According to transition-state theory on r2SCAN+rVV10, the reaction H2O(g) → OH* + H* (dissociative adsorption) at facing atoms of two dimer rows (bare Si and bare Si) on clean Si(001)-2×1 (2.36 nm² cell) (remark: this method missed its lab check on barriers; a state with two lone dangling bonds may have a lower, spin-polarized form) has a log10(r/s⁻¹) per free site from the gas at 1 Torr and 400 °C of 3.9, a log10(r/s⁻¹) per free site from the gas at 1 Torr and 600 °C of 3.6, a log10(r/s⁻¹) per free site from the gas at 1 Torr and 800 °C of 3.5, a log10(r/s⁻¹) per free site from the gas at 1 Torr and 1000 °C of 3.4, a base-10 logarithm of the forward reaction rate constant (s⁻¹) from the adsorbed complex at 400 °C of 7.8 and a base-10 logarithm of the forward reaction rate constant (s⁻¹) from the adsorbed complex at 600 °C of 9.0.
At the transition-state theory on RPBE//r2SCAN+rVV10 level, the etch step (*N)2(*NH)Si(OH) + H2O(g) → (*N)(*NH)Si(OH)2 + *NH (H2O breaking the Si-N back bond (to *N), with a neighbouring group of the surface as the proton's relay) on β-Si<sub>3</sub>N<sub>4</sub>(0001) slab capped with 6.0 OH/nm² and 6.0 NH/nm² (1.50 nm² cell) (remark: r2SCAN+rVV10 missed its lab check on barriers; the saddle may be that of another motion; the surface is metastable, as it has a lower form) shows a log10(r/s⁻¹) for barrier crossing per vacant site from the gas at 1 Torr and 25 °C of -31.5, a log10(r/s⁻¹) for barrier crossing per vacant site from the gas at 1 Torr and 250 °C of -17.3, a log10(r/s⁻¹) for barrier crossing per vacant site from the gas at 1 Torr and 600 °C of -9.7 and a log10 k (k in s⁻¹, reaction from the adsorbed state, 25 °C) of -23.6.
According to transition-state theory on r2SCAN+rVV10, the reaction H2O(g) → OH* + H* (dissociative adsorption) at two neighbouring top atoms (bare C and bare C) on otherwise H-covered diamond(111) (0.88 nm² cell) (remark: this method missed its lab check on barriers; a spin crossing wasn't calculated; a structure isn't fully relaxed; its electronic state is in doubt) has a log10(rate/s⁻¹) per free site from the gas at 1 Torr, 700 °C of 2.3, a log10(rate/s⁻¹) per free site from the gas at 1 Torr, 900 °C of 2.5 and a log10(rate/s⁻¹) per free site from the gas at 1 Torr, 1100 °C of 2.7.
According to transition-state theory on ωB97M-V//r2SCAN+rVV10 with a CCSD(T) cluster correction, the reaction Si2H6(g) + H* → Si2H5* + H2(g) (exchange with a surface group; the molecule's Si atom gives one of its own H atoms to the leaving group, and takes the surface's) at a surface Ge atom on hydrogen-passivated germanium (001) surface with 2×1 periodicity (2.56 nm² cell) (remark: not checked against measurements) has a log10(rate/s⁻¹) per free site from the gas at 1 Torr, 300 °C of -13.5, a log10(rate/s⁻¹) per free site from the gas at 1 Torr, 400 °C of -10.9, a log10(rate/s⁻¹) per free site from the gas at 1 Torr, 500 °C of -9.0, a log10 of the surface reaction rate constant in s⁻¹, starting from the adsorbed state, at 300 °C of -6.8, a log10 of the surface reaction rate constant in s⁻¹, starting from the adsorbed state, at 400 °C of -3.7 and a log10 of the surface reaction rate constant in s⁻¹, starting from the adsorbed state, at 500 °C of -1.4.
According to transition-state theory on HSE06-D3(BJ)//r2SCAN+rVV10, the reaction O-Co(C5H5)* + HCOOH → O-Co(O2CH)* + CpH (co-reactant's ligand exchange; following O-H* + CoCp2 → O-Co(C5H5)* + CpH; the grafted Co is bonded to one O and one OH of the surface) on hydroxylated α-cristobalite SiO<sub>2</sub>(101) with 4.9 single silanols per nm² (1.63 nm² cell) (remark: r2SCAN+rVV10 missed its lab check on barriers; a lower path may exist; a spin crossing wasn't calculated; its electronic state is in doubt; the reference surface isn't in its lowest form) has a log10(rate/s⁻¹) per free site from the gas at 1 Torr, 400 °C of 4.5, a log10 of the surface reaction rate constant in s⁻¹, starting from the adsorbed state, at 100 °C of 9.6, a log10 of the surface reaction rate constant in s⁻¹, starting from the adsorbed state, at 200 °C of 10.4, a log10 of the surface reaction rate constant in s⁻¹, starting from the adsorbed state, at 300 °C of 11.0 and a log10 of the surface reaction rate constant in s⁻¹, starting from the adsorbed state, at 400 °C of 11.4.
At the transition-state theory on rev-vdW-DF2//r2SCAN+rVV10 level, the etch step NF3(g) → 2 F (each on 3 Ni) + NF (on 3 Ni) (NF3 breaking its N-F bond) on Ni(111) at zero adsorbate coverage (0.83 nm² cell) (remark: not checked against measurements) shows a log10(rate/s⁻¹) per free site, from the gas at 1 Torr and 250 °C of 4.1 and a log10(rate/s⁻¹) per free site, from the gas at 1 Torr and 600 °C of 3.5.
At the transition-state theory on HSE06-D3(BJ)//r2SCAN+rVV10 level, the ligand transfer F* + CH3COCl → Cl* + CH3COF, which hands Cl to a top Zr atom (originally bonded to 6 F) on ZrF<sub>4</sub> (β polymorph), (100) surface (1.54 nm² cell) (remark: r2SCAN+rVV10 missed its lab check on barriers; a higher saddle may lie on the way; a lower path may exist; the products lie above the transition state) shows a log10(rate/s⁻¹) per free site, from the gas at 1 Torr and 250 °C of 1.9, a log10(rate/s⁻¹) per free site, from the gas at 1 Torr and 350 °C of 1.7, a log10 of the surface reaction rate constant in s⁻¹ at 150 °C, from the adsorbed state of 1.8, a log10 of the surface reaction rate constant in s⁻¹ at 250 °C, from the adsorbed state of 4.0 and a log10 of the surface reaction rate constant in s⁻¹ at 350 °C, from the adsorbed state of 5.4.
At the transition-state theory on rev-vdW-DF2//r2SCAN+rVV10 level, the ligand transfer F* + Ga(CH3)3 → CH3* + GaF(CH3)2, which hands CH3 to a top Hf atom (originally bonded to 6 F) on (100) surface of HfF<sub>4</sub> (1.52 nm² cell) (remark: r2SCAN+rVV10 missed its lab check on barriers; a lower path may exist; the products lie above the transition state) shows a log10(rate/s⁻¹) per free site, from the gas at 1 Torr and 250 °C of 4.0, a log10(rate/s⁻¹) per free site, from the gas at 1 Torr and 350 °C of 3.2, a log10 of the surface reaction rate constant in s⁻¹ at 150 °C, from the adsorbed state of 10.6, a log10 of the surface reaction rate constant in s⁻¹ at 250 °C, from the adsorbed state of 10.9 and a log10 of the surface reaction rate constant in s⁻¹ at 350 °C, from the adsorbed state of 11.1.
According to transition-state theory on RPBE//r2SCAN+rVV10, the reaction N-H* + TiBr4 → N-TiBr3* + HBr (first ligand exchange) on TiN(111) with a full monolayer of NH in the next-layer N positions (0.93 nm² cell) (remark: r2SCAN+rVV10 missed its lab check on barriers; a higher saddle may lie on the way; a lower path may exist) has a log10(rate/s⁻¹) per free site from the gas at 1 Torr, 200 °C of -13.7, a log10(rate/s⁻¹) per free site from the gas at 1 Torr, 300 °C of -11.2, a log10(rate/s⁻¹) per free site from the gas at 1 Torr, 400 °C of -9.4, a log10 of the surface reaction rate constant in s⁻¹, starting from the adsorbed state, at 100 °C of -8.7, a log10 of the surface reaction rate constant in s⁻¹, starting from the adsorbed state, at 200 °C of -4.4 and a log10 of the surface reaction rate constant in s⁻¹, starting from the adsorbed state, at 300 °C of -1.5.
At the transition-state theory on rev-vdW-DF2//r2SCAN+rVV10 level, the reaction O-H* + Si2Cl6 → O-Si(SiCl3)Cl2* + HCl (first ligand exchange; SiCl3 = trichlorosilyl) on hydroxylated (001) surface of anatase TiO<sub>2</sub>, bearing 4.7 terminal OH groups per square nanometre (1.28 nm² cell) (remark: r2SCAN+rVV10 missed its lab check on barriers; other bonds change too; the saddle may be that of another motion) shows a log10(rate/s⁻¹) per free site from the gas at 1 Torr, 100 °C of -1.2, a log10(rate/s⁻¹) per free site from the gas at 1 Torr, 200 °C of -1.0, a log10(rate/s⁻¹) per free site from the gas at 1 Torr, 300 °C of -0.9, a log10(rate/s⁻¹) per free site from the gas at 1 Torr, 400 °C of -0.7, a log k (base 10, s⁻¹) relative to an intermediate as the starting state, T = 100 °C of 6.7 and a log k (base 10, s⁻¹) relative to an intermediate as the starting state, T = 200 °C of 8.0.
According to transition-state theory on r2SCAN+rVV10, the ligand transfer F* + SiHCl(CH3)2 → H* + SiFCl(CH3)2, which hands H to a top Al atom (originally bonded to 5 F) on fivefold-coordinated site on the α-AlF<sub>3</sub> (01-12) surface (1.92 nm² cell) (remark: this method missed its lab check on barriers; a lower path may exist) has a log10(rate/s⁻¹) per free site, from the gas at 1 Torr and 150 °C of -13.1, a log10(rate/s⁻¹) per free site, from the gas at 1 Torr and 250 °C of -10.7, a log10(rate/s⁻¹) per free site, from the gas at 1 Torr and 350 °C of -9.0, a log10 of the surface reaction rate constant in s⁻¹ at 150 °C, from the adsorbed state of -12.6, a log10 of the surface reaction rate constant in s⁻¹ at 250 °C, from the adsorbed state of -7.9 and a log10 of the surface reaction rate constant in s⁻¹ at 350 °C, from the adsorbed state of -4.7.
According to transition-state theory on r2SCAN+rVV10, the reaction O-H* + SiH2Cl2 → O-SiH2Cl* + HCl (first ligand exchange) on chlorinated α-Al<sub>2</sub>O<sub>3</sub>(0001) carrying 5.1 terminal Cl and 5.1 μ-OH groups per nm² (1.37 nm² cell) (remark: this method missed its lab check on barriers) has a log10(r/s⁻¹) per free site from the gas at 1 Torr and 100 °C of -25.5, a log10(r/s⁻¹) per free site from the gas at 1 Torr and 200 °C of -20.1, a log10(r/s⁻¹) per free site from the gas at 1 Torr and 300 °C of -16.5, a log10(r/s⁻¹) per free site from the gas at 1 Torr and 400 °C of -14.0, a base-10 logarithm of the forward reaction rate constant (s⁻¹) from the adsorbed complex at 100 °C of -16.9 and a base-10 logarithm of the forward reaction rate constant (s⁻¹) from the adsorbed complex at 200 °C of -10.9.
According to transition-state theory on RPBE//r2SCAN+rVV10, the reaction N2H4(g) → NH2* + NH2* (dissociative adsorption; NH2 goes to the N atom and NH2 to the In atom) at two top atoms that face each other across a trough (bare In and bare N) on clean InN(10-10) (1.61 nm² cell) (remark: r2SCAN+rVV10 missed its lab check on barriers; a barrierless path may exist) has a log10(rate/s⁻¹) per free site from the gas at 1 Torr, 550 °C of -2.5, a log10(rate/s⁻¹) per free site from the gas at 1 Torr, 700 °C of -1.7, a log10 of the surface reaction rate constant in s⁻¹, starting from the adsorbed state, at 400 °C of 1.4, a log10 of the surface reaction rate constant in s⁻¹, starting from the adsorbed state, at 550 °C of 3.8 and a log10 of the surface reaction rate constant in s⁻¹, starting from the adsorbed state, at 700 °C of 5.5.
According to transition-state theory on RPBE//r2SCAN+rVV10, the ligand transfer O* + SOBr2 → O-SOBr* + Br*, which hands Br to a top Mo atom (originally bonded to 6 O) on MoO<sub>3</sub>(010) (α phase, bare surface) (1.29 nm² cell) (remark: not checked against measurements; a higher saddle may lie on the way; a lower path may exist; the slab may be too thin) has a log10(rate/s⁻¹) per free site, from the gas at 1 Torr and 150 °C of -30.9, a log10(rate/s⁻¹) per free site, from the gas at 1 Torr and 250 °C of -25.0 and a log10(rate/s⁻¹) per free site, from the gas at 1 Torr and 350 °C of -21.0.
At the transition-state theory on rev-vdW-DF2//r2SCAN+rVV10 level, the etch step (*N)(*O)2SiF + HF(g) → (*O)2SiF2 + *NH (HF breaking the Si-N back bond) on amorphous Si<sub>2</sub>N<sub>2</sub>O with 1.7 × 10¹⁴ NH<sub>2</sub>/cm², 3.4 × 10¹⁴ OH/cm² and 3.4 × 10¹⁴ NH/cm² (at the Si that starts bonded to F at 1.59, O at 1.62, O at 1.62 and N at 1.70 Å, whose 1.70 Å bond breaks, 1.18 nm² cell) (remark: r2SCAN+rVV10 missed its lab check on barriers; its edge-sharing tetrahedra may be unusually reactive; one patch of a glass that a learned potential made; one site of one small amorphous model; the surface is metastable, as it has a lower form) shows a log10(r/s⁻¹) for barrier crossing per vacant site from the gas at 1 Torr and 250 °C of -3.6, a log10(r/s⁻¹) for barrier crossing per vacant site from the gas at 1 Torr and 600 °C of -1.0, a log10 k (k in s⁻¹, reaction from the adsorbed state, 25 °C) of -10.7, a log10 k (k in s⁻¹, reaction from the adsorbed state, 250 °C) of -0.6 and a log10 k (k in s⁻¹, reaction from the adsorbed state, 600 °C) of 4.8.
According to transition-state theory on r2SCAN+rVV10, the reaction SiCl2(g) + H* → SiHCl2* (insertion in a surface bond) at a surface Si atom on 2×1 reconstructed (001) surface of 3C-SiC covered with H (1.52 nm² cell) (remark: not checked against measurements) has a log10(rate/s⁻¹) per free site from the gas at 1 Torr, 1100 °C of 1.0, a log10(rate/s⁻¹) per free site from the gas at 1 Torr, 1350 °C of 1.2, a log10(rate/s⁻¹) per free site from the gas at 1 Torr, 1600 °C of 1.4, a log10 of the surface reaction rate constant in s⁻¹, starting from the adsorbed state, at 1100 °C of 10.1 and a log10 of the surface reaction rate constant in s⁻¹, starting from the adsorbed state, at 1350 °C of 10.4.
According to transition-state theory on rev-vdW-DF2//r2SCAN+rVV10, the etch step (*Si)Si(OH)3 + H2O(g) → *SiH + Si(OH)4(g) (H2O breaking the last Si-Si back bond; once the site has reacted with 2 H2O) on H/Si<sub>0.5</sub>Ge<sub>0.5</sub>(100)-(2×1) at a coverage of one H on each dimer atom (at the Si that starts bonded to O at 1.63, O at 1.64, O at 1.64 and Si at 2.35 Å, whose 2.35 Å bond breaks, 1.22 nm² cell) (remark: r2SCAN+rVV10 missed its lab check on barriers; one random arrangement of the alloy) has a log10(r/s⁻¹) for barrier crossing per vacant site from the gas at 1 Torr and 25 °C of -14.0, a log10(r/s⁻¹) for barrier crossing per vacant site from the gas at 1 Torr and 250 °C of -7.2, a log10(r/s⁻¹) for barrier crossing per vacant site from the gas at 1 Torr and 600 °C of -3.5, a log10 k (k in s⁻¹, reaction from the adsorbed state, 25 °C) of -9.7, a log10 k (k in s⁻¹, reaction from the adsorbed state, 250 °C) of -0.4 and a log10 k (k in s⁻¹, reaction from the adsorbed state, 600 °C) of 4.4.
At the transition-state theory on rev-vdW-DF2//r2SCAN+rVV10 level, the reaction AsH3(g) + Cl* → AsH2* + HCl(g) (exchange with a surface group; the molecule's H atom bonds to the surface group's Cl atom, and the rest of the molecule stays on the surface) at a surface Al atom on otherwise clean AlAs(110) surface (a neighbouring As bears H, 1.36 nm² cell) (remark: not checked against measurements; the barrier may be largely the molecule's release from another site; the products lie above the transition state; the saddle may be that of another motion) shows a log10(r/s⁻¹) per free site from the gas at 1 Torr and 400 °C of -4.4, a log10(r/s⁻¹) per free site from the gas at 1 Torr and 550 °C of -3.0, a log10(r/s⁻¹) per free site from the gas at 1 Torr and 700 °C of -2.1, a base-10 logarithm of the forward reaction rate constant (s⁻¹) from the adsorbed complex at 400 °C of 0.0, a base-10 logarithm of the forward reaction rate constant (s⁻¹) from the adsorbed complex at 550 °C of 2.4 and a base-10 logarithm of the forward reaction rate constant (s⁻¹) from the adsorbed complex at 700 °C of 4.0.
At the transition-state theory on RPBE//r2SCAN+rVV10 level, the reaction AlMe3 → AlMe2* + Me* (dissociative adsorption) on pristine InP(110) surface (1.47 nm² cell) (remark: r2SCAN+rVV10 missed its lab check on barriers) shows a log10(rate/s⁻¹) per free site from the gas at 1 Torr, 400 °C of -0.9, a log10 of the surface reaction rate constant in s⁻¹, starting from the adsorbed state, at 100 °C of 10.5 and a log10 of the surface reaction rate constant in s⁻¹, starting from the adsorbed state, at 200 °C of 11.1.
At the transition-state theory on RPBE//r2SCAN+rVV10 level, the reaction Ni(CO)4 → Ni(CO)3* + CO* (dissociative adsorption) on bare Al(111) (1.10 nm² cell) (remark: r2SCAN+rVV10 missed its lab check on barriers; the saddle may be that of another motion; this method's largest rise lies between other states) shows a log10(rate/s⁻¹) per free site from the gas at 1 Torr, 200 °C of -8.7, a log10(rate/s⁻¹) per free site from the gas at 1 Torr, 300 °C of -7.1 and a log10(rate/s⁻¹) per free site from the gas at 1 Torr, 400 °C of -5.9.
At the transition-state theory on r2SCAN+rVV10 level, the reaction Zn(C2H5)2(g) → ZnC2H5* + C2H5* (dissociative adsorption) at two atoms of one trimer (bare As and bare As) on clean InAs(111)B(2×2) slab (1.92 nm² cell) (remark: this method missed its lab check on barriers) shows a log10(rate/s⁻¹) per free site from the gas at 1 Torr, 400 °C of -0.7, a log10(rate/s⁻¹) per free site from the gas at 1 Torr, 550 °C of -0.4, a log10(rate/s⁻¹) per free site from the gas at 1 Torr, 700 °C of -0.2, a log10 of the surface reaction rate constant in s⁻¹, starting from the adsorbed state, at 400 °C of 6.9, a log10 of the surface reaction rate constant in s⁻¹, starting from the adsorbed state, at 550 °C of 7.9 and a log10 of the surface reaction rate constant in s⁻¹, starting from the adsorbed state, at 700 °C of 8.6.
At the transition-state theory on RPBE//r2SCAN+rVV10 level, the etch step CHF3(g) → CHF2 (on 1 Ag) + F (on 3 Ag) (CHF3 breaking its C-F bond) on Ag(111) at zero adsorbate coverage (1.15 nm² cell) (remark: not checked against measurements) shows a log10(rate/s⁻¹) per free site, from the gas at 1 Torr and 25 °C of -33.5, a log10(rate/s⁻¹) per free site, from the gas at 1 Torr and 250 °C of -17.4 and a log10(rate/s⁻¹) per free site, from the gas at 1 Torr and 600 °C of -8.6.
According to transition-state theory on RPBE//r2SCAN+rVV10, the reaction Zn(C2H5)2(g) + H* → ZnC2H5* + C2H6(g) (exchange with a surface group; the molecule's C atom bonds to the surface group's H atom, and the rest of the molecule stays on the surface) at a surface P atom on H/GaP(001)-(2×2) (one H on each dimer, 1.18 nm² cell) (remark: not checked against measurements) has a log10(r/s⁻¹) per free site from the gas at 1 Torr and 400 °C of -7.0, a log10(r/s⁻¹) per free site from the gas at 1 Torr and 550 °C of -5.3 and a log10(r/s⁻¹) per free site from the gas at 1 Torr and 700 °C of -4.1.
According to transition-state theory on RPBE//r2SCAN+rVV10, the reaction SbH3(g) → SbH2* + H* (dissociative adsorption; SbH2 goes to the Sn atom and H to the Ge atom) at the two atoms of one dimer (bare Ge and bare Sn) on H/Ge(001)-(2×1), H-covered everywhere but the reaction site (2.56 nm² cell) (remark: r2SCAN+rVV10 missed its lab check on barriers; one fragment hasn't reached its own site) has a log10(rate/s⁻¹) per free site from the gas at 1 Torr, 300 °C of -0.1, a log10(rate/s⁻¹) per free site from the gas at 1 Torr, 400 °C of 0.3, a log10(rate/s⁻¹) per free site from the gas at 1 Torr, 500 °C of 0.6 and a log10 of the surface reaction rate constant in s⁻¹, starting from the adsorbed state, at 300 °C of 9.0.
According to transition-state theory on RPBE//r2SCAN+rVV10, the reaction Si2H6(g) → SiH3* + SiH3* (dissociative adsorption) at two atoms of one trimer (bare As and bare As) on clean GaAs(111)B-2×2 (1.66 nm² cell) (remark: r2SCAN+rVV10 missed its lab check on barriers) has a log10(rate/s⁻¹) per free site from the gas at 1 Torr, 400 °C of -12.6, a log10(rate/s⁻¹) per free site from the gas at 1 Torr, 550 °C of -9.8 and a log10(rate/s⁻¹) per free site from the gas at 1 Torr, 700 °C of -7.8.
At the transition-state theory on rev-vdW-DF2//r2SCAN+rVV10 level, the etch step NF3(g) → F (on 1 Mg) + NF2 (on 3 Mg and 1 O), with the surface's O-Mg and Mg-O parted (NF3 breaking its N-F bond) on clean MgO(100) (1.41 nm² cell) (remark: not checked against measurements) shows a log10(r/s⁻¹) for barrier crossing per vacant site from the gas at 1 Torr and 25 °C of -8.9, a log10(r/s⁻¹) for barrier crossing per vacant site from the gas at 1 Torr and 250 °C of -4.1, a log10(r/s⁻¹) for barrier crossing per vacant site from the gas at 1 Torr and 600 °C of -1.3, a log10 k (k in s⁻¹, reaction from the adsorbed state, 25 °C) of -1.0 and a log10 k (k in s⁻¹, reaction from the adsorbed state, 250 °C) of 5.0.
At the transition-state theory on HSE06-D3(BJ)//r2SCAN+rVV10 level, the reaction TiCl4 → TiCl3* + Cl* (dissociative adsorption) on monolayer MoS2, with one top S in 16 missing (1.40 nm² cell) (remark: r2SCAN+rVV10 missed its lab check on barriers; a spin crossing wasn't calculated; the saddle may be that of another motion) shows a log10(rate/s⁻¹) per free site from the gas at 1 Torr, 100 °C of 3.1, a log10(rate/s⁻¹) per free site from the gas at 1 Torr, 200 °C of 2.6, a log10(rate/s⁻¹) per free site from the gas at 1 Torr, 300 °C of 2.3, a log10(rate/s⁻¹) per free site from the gas at 1 Torr, 400 °C of 2.1, a log10 of the surface reaction rate constant in s⁻¹, starting from the adsorbed state, at 100 °C of 4.2 and a log10 of the surface reaction rate constant in s⁻¹, starting from the adsorbed state, at 200 °C of 5.7.
At the transition-state theory on HSE06-D3(BJ)//r2SCAN+rVV10 level, the reaction O-AlMe(OiPr)* + H2O → O-Al(OH)(OiPr)* + CH4 (co-reactant's ligand exchange; following O-H* + AlMe2(OiPr) → O-AlMe(OiPr)* + CH4; the grafted Al is bonded to two O of the surface) on hydroxylated m-ZrO<sub>2</sub>(-111) with 4.5 bridging OH per nm² (1.33 nm² cell) (remark: r2SCAN+rVV10 missed its lab check on barriers; a higher saddle may lie on the way; the barrier may be largely the molecule's release from another site) shows a log10(r/s⁻¹) per free site from the gas at 1 Torr and 300 °C of -0.3, a log10(r/s⁻¹) per free site from the gas at 1 Torr and 400 °C of -0.1, a base-10 logarithm of the forward reaction rate constant (s⁻¹) from the adsorbed complex at 100 °C of -5.7, a base-10 logarithm of the forward reaction rate constant (s⁻¹) from the adsorbed complex at 200 °C of -1.9, a base-10 logarithm of the forward reaction rate constant (s⁻¹) from the adsorbed complex at 300 °C of 0.6 and a base-10 logarithm of the forward reaction rate constant (s⁻¹) from the adsorbed complex at 400 °C of 2.4.
According to transition-state theory on r2SCAN+rVV10, the reaction O-GaEt2* + H2O2 → O-GaEt(OEt)* + H2O (oxidant's insertion; following O-H* + GaEt3 → O-GaEt2* + C2H6; the grafted Ga is bonded to one O and one OH of the surface) on hydroxylated β-Ga<sub>2</sub>O<sub>3</sub>(010) with 5.8 terminal and 5.8 bridging OH/nm² (1.37 nm² cell) (remark: not checked against measurements; a higher saddle may lie on the way; a lower path may exist; a structure isn't fully relaxed; the barrier may be largely the molecule's release from another site) has a log10(rate/s⁻¹) per free site from the gas at 1 Torr, 300 °C of 1.1, a log10(rate/s⁻¹) per free site from the gas at 1 Torr, 400 °C of 1.2, a log10 of the surface reaction rate constant in s⁻¹, starting from the adsorbed state, at 100 °C of -2.4, a log10 of the surface reaction rate constant in s⁻¹, starting from the adsorbed state, at 200 °C of 0.9, a log10 of the surface reaction rate constant in s⁻¹, starting from the adsorbed state, at 300 °C of 3.1 and a log10 of the surface reaction rate constant in s⁻¹, starting from the adsorbed state, at 400 °C of 4.6.
According to transition-state theory on HSE06-D3(BJ)//r2SCAN+rVV10, the reaction N-GaMe2* + NH2 → N-GaMe(NH2)* + Me (ligand's substitution by a radical; following N-H* + GaMe3 → N-GaMe2* + CH4; the grafted Ga is bonded to one N and one NH2 of the surface) on GaN(10-10), with one NH2 on each top Ga and one H on each top N (0.99 nm² cell) (remark: not checked against measurements) has a log10(rate/s⁻¹) per free site from the gas at 1 Torr, 100 °C of -9.3, a log10(rate/s⁻¹) per free site from the gas at 1 Torr, 200 °C of -6.8, a log10(rate/s⁻¹) per free site from the gas at 1 Torr, 300 °C of -5.2, a log10(rate/s⁻¹) per free site from the gas at 1 Torr, 400 °C of -4.0, a log10 of the surface reaction rate constant in s⁻¹, starting from the adsorbed state, at 100 °C of -2.5 and a log10 of the surface reaction rate constant in s⁻¹, starting from the adsorbed state, at 200 °C of 0.3.